With r²SCAN+rVV10, we obtain for Ba4CrSe5 (space group P4/nmm) (remark: the magnetic order is undecided) a magnetization M of 0.40 μB per atom.
With PBEsol against the same mixture, we obtain for Zr3HfRb2O9 (space group R3m) (compare: mixture) a PBEsol energy relative to the mixture of competing phases of 40 meV per atom.
With r²SCAN+rVV10, we obtain for Tl2HgO2 (space group P-3m1) a formation energy from the elements of -0.61 eV atom⁻¹.
Calculations on IrOs2Ta2Zr (space group Imma) with DFT (r2SCAN) yield a formation energy from the elements of -0.50 eV atom⁻¹.
With r²SCAN+rVV10, we obtain for AgTlTe2 (space group I-42d) a bulk modulus B of 41 GPa.
Calculations on Rb3As7 (space group Cm) with HSEsol yield a calculated Eg (direct) of 2.40 eV and a calculated density of 3.64 g/cm^3.
With DFT (r2SCAN), we obtain for ordered Mg1.5Hg0.5Tl (space group P6_3/mmc) a magnetization M of 0.00 μB per atom.
With DFT-PBE, we obtain for AuCs2Br (space group Fm-3m) a formation energy from the elements of -1.03 eV atom⁻¹.
Calculations on Mn2ReLiH6 (space group Fm-3m) with r²SCAN+rVV10 yield a calculated band gap of 2.29 eV.
With r²SCAN+rVV10, we obtain for FeC2N4H2 (space group Pnnm) a formation energy from the elements of 0.01 eV atom⁻¹.
Calculations on tetragonal silver gallium sulfide with r²SCANh yield a formation energy from the elements of -0.67 eV atom⁻¹. Experimentally, AgGaS2 (I-42d) has a formation enthalpy of -302.8 kJ/mol (298 K, EMF).
Calculations on NiFe2TiO6 (space group R3) with r²SCAN+U yield an atomic volume of 10.2 Å³/atom.
Calculations on Os3W2V3 (space group R-3m) with DFT (r2SCAN) yield a largest site-resolved magnetic moment of 0.75 μB, a magnetization of 0.21 T, a spin polarization ratio at the Fermi energy (absolute value) of 54 % and an energy advantage of parallel spin alignment over the best alternative arrangement of 24 meV per magnetic atom.
Calculations on Ba2LuTaO6 (barium lutetium tantalate) (space group Fm-3m) with G₀W₀@r²SCAN yield a calculated difference between the direct and fundamental G0W0 band gaps without excitonic effects of 0.00 eV.
With r²SCANh, we obtain for HgMoO4 (mercury(II) molybdate) (space group C2/c) a formation energy from the elements of -1.55 eV atom⁻¹.
With hybrid DFT (HSE06), we obtain for BeHF (space group C2/m) a calculated Eg (direct) of 6.85 eV.